Simulation summary

MoVS4 (P-6m2, No. 187) by MACE-MPA-0 (machine-learned potential) (remark: doubtful: it includes the strain energy of another functional's geometry) -> E_form -0.8 eV per atom